r²SCAN+rVV10 predicts that CsPuS2 (space group R-3m, #166) has a sizes of spin moments (with spin-orbit coupling, Pu) of 4.57 μB and a net spin moment (with spin-orbit coupling) of 4.85 μB per formula unit. r2SCAN predicts that Al2CoFe2PtTi2 (space group P-4m2, #115) has a sizes of spin moments (with spin-orbit coupling, Co) of 1.03 μB. r2SCAN gives RbReF6 (space group R-3m) a sizes of spin moments (with spin-orbit coupling, Re) of 0.88 μB and a net spin moment (with spin-orbit coupling) of 1.93 μB per formula unit. r2SCAN predicts that Mn5Sb4 (space group I4/m) has a sizes of spin moments (with spin-orbit coupling, Mn) of 3.92 μB and a net spin moment (with spin-orbit coupling) of 11.08 μB per formula unit. r²SCAN+U predicts that InNiO6Te (space group P4_2nm, #102) has a sizes of spin moments (with spin-orbit coupling, Ni) of 1.20 μB. r2SCAN gives Cs2NpO6Sr2 (space group C2/m, #12) a sizes of spin moments (with spin-orbit coupling, Np) of 0.96 μB and a net spin moment (with spin-orbit coupling) of 0.94 μB per formula unit. r²SCAN+rVV10 predicts that Ca2NaPaSe4 (space group P2/m, #10) has a sizes of spin moments (with spin-orbit coupling, Pa) of 1.30 μB. r2SCAN predicts that monoclinic Gd2O6W has a sizes of spin moments (with spin-orbit coupling, Gd) of 6.81 μB.